When a (001) film of Pt6Cu5Sb (about 12 Å thick (on the ordered crystal's own axes)) is calculated with SOGGA, the work function Φ is 5.1 eV. When Y$_3$ScSb$_3$Te (space group No. 38) is calculated with r2SCAN, the density of states N(E) averaged over approximately E$_F$ ± 0.4 eV is 0.303 states/eV per atom and the ΔE$_{mix}$ vs. Cmmm Sc$_4$Sb$_3$Te and Cmmm Y$_4$Sb$_3$Te is 12.45 meV/atom. We ran r2SCAN on magnesium incorporated on the lithium sublattice ($\mathrm{Mg_{Li}}$) in Li$_2$TlAsS$_4$ (space group No. 121) (substituted fraction x = 1/8) and found that its theoretical largest energy gap near the Fermi level is 1.373 eV and its theoretical HOMO-LUMO energy gap ΔE$_{HL}$ is 0.000 eV. When Cs2Cd2OSe2 (space group C2/m) is calculated with LC-ωPBE, the theoretical largest energy gap near the Fermi level is 7.189 eV and the theoretical HOMO-LUMO energy gap ΔE$_{HL}$ is 7.189 eV. We ran r2SCAN on a neutral Ge vacancy in LaZrGe (space group P4/nmm) (24-atom cell) and found that its average outward displacement of the defect's nearest neighbors is 0.037 angstrom and its maximum host-atom displacement Δr$_{max}$ is 0.075 angstrom. When lutetium incorporated on the scandium sublattice ($\mathrm{Lu_{Sc}}$) in Sc$_3$RuGa$_3$Ge$_2$ (space group No. 157) (substituted fraction x = 1/9) is calculated with r2SCAN, the cell length a is 6.682 angstrom, the cell length c is 4.071 angstrom, the mean dopant–neighbour distance over the 15 closest atoms is 3.147 angstrom and the change in average atomic volume is 0.824 %. We ran mBEEF on A15 V3Pd (space group Pm-3n) and found that its density of states N(E) averaged over approximately E$_F$ ± 0.4 eV is 1.260 states/eV per atom. We ran PBEsol on Ga$_5$PAs$_3$Sb (space group No. 160) (remark: without LO-TO splitting) and found that its maximum zone-center phonon frequency (no LO-TO splitting) is 345 cm⁻¹.